Computed values

Crystal, Symmetry, Functional, Cell volume per atom [A^3/atom]
CaMn6As4, "P-6m2, #187", r2SCAN, 17.3
CsRbMgBr4, P21/m, r2SCAN+rVV10, 36.5
Y3Ag4MnS8, C2/m, r2SCAN, 20.9
NdYBr3, "C2/m, #12", r2SCAN+rVV10, 30.9